First-principles data

a shorted capacitor of polar (Pca21) Hf0.5Zr0.5O2 (001) between W(110) electrodes, 8 cation planes thick, ordered alloy, bcc W strained to fit the film, abrupt single-domain model, polarization counted from cubic fluorite, with 1/2 O added for each outermost cation at its top interface, polarized toward the top interface; r2SCAN+rVV10 (remark: not checked against measurements); ΔΦBn (top interface, vs. stoichiometric interface): -0.50 eV